amorphous Al₂O₃ network, reaction Al-O + HCl → Al-Cl + H-O of one molecule with one Al-O bond, at one 1.83 Å bond picked as typical, with the attacked Al bonded to 5 O, and the leaving O to 3 Al at angles of 98° and 107° to the bond, before the molecule comes / r2SCAN+rVV10 (remark: a learned potential made the glass) / QTAIM charge of the attacked Al center 2.50 e / Bader charge on the leaving O atom -1.67 e
amorphous Al₂SiO₅ network, reaction Al-O + HF → Al-F + H-O of one molecule with one Al-O bond, at one 1.75 Å bond picked as typical, with the attacked Al bonded to 4 O, and the leaving O to 3 Al at angles of 93° and 146° to the bond, before the molecule comes / r2SCAN+rVV10 (remark: a learned potential made the glass) / QTAIM charge of the attacked Al center 2.49 e / Bader charge on the leaving O atom -1.66 e
amorphous HfAl₂O₅ network, reaction Al-O + H2O → Al-OH + H-O of one molecule with one Al-O bond, at one 1.75 Å bond picked as typical, with the attacked Al bonded to 4 O, and the leaving O to 1 Al and 2 Hf at angles of 96° and 126° to the bond, in the product / r2SCAN+rVV10 (remark: a learned potential made the glass; other bonds change too; the attacked bond doesn't fully break) / QTAIM charge of the attacked Al center 2.51 e / Bader charge on the leaving O atom -1.43 e / Bader charge q of the O from the incoming molecule -1.36 e / Bader charge of the transferred hydrogen 0.66 e
amorphous Al₃O₃N network, reaction Al-O + H2O → Al-OH + H-O of one molecule with one Al-O bond, at one 1.72 Å bond picked as typical, with the attacked Al bonded to 3 O and 1 N, and the leaving O to 3 Al at angles of 109° and 144° to the bond, in the product / r2SCAN+rVV10 (remark: a learned potential made the glass; other bonds change too; the attacked bond doesn't fully break) / QTAIM charge of the attacked Al center 2.48 e / Bader charge on the leaving O atom -1.49 e / Bader charge q of the O from the incoming molecule -1.49 e / Bader charge of the transferred hydrogen 0.61 e
amorphous AlN network, reaction Al-N + HCl → Al-Cl + H-N of one molecule with one Al-N bond, at one 1.86 Å bond picked for a low transition state and for a low product, with the attacked Al bonded to 4 N, and the leaving N to 4 Al at angles of 86°, 107° and 162° to the bond, before the molecule comes / r2SCAN+rVV10 (remark: a learned potential made the glass) / QTAIM charge of the attacked Al center 2.39 e / Bader charge on the leaving N atom -2.41 e
amorphous Zr₂Al₂O₇ network, reaction Al-O + H2O → Al-OH + H-O of one molecule with one Al-O bond, at one 1.81 Å bond picked for a low transition state, with the attacked Al bonded to 5 O, and the leaving O to 1 Al and 2 Zr at angles of 101° and 125° to the bond, with the molecule beside it, before it reacts / r2SCAN+rVV10 (remark: a learned potential made the glass; other bonds change too) / QTAIM charge of the attacked Al center 2.52 e / Bader charge on the leaving O atom -1.40 e / Bader charge q of the O from the incoming molecule -1.44 e / Bader charge of the transferred hydrogen 0.69 e
amorphous MgAl₂O₄ network, reaction Al-O + H2O → Al-OH + H-O of one molecule with one Al-O bond, at one 1.91 Å bond picked as typical, with the attacked Al bonded to 6 O, and the leaving O to 3 Al and 1 Mg at angles of 91°, 95° and 166° to the bond, with the molecule beside it, before it reacts / r2SCAN+rVV10 (remark: a learned potential made the glass; other bonds change too) / QTAIM charge of the attacked Al center 2.51 e / Bader charge on the leaving O atom -1.68 e / Bader charge q of the O from the incoming molecule -1.43 e / Bader charge of the transferred hydrogen 0.65 e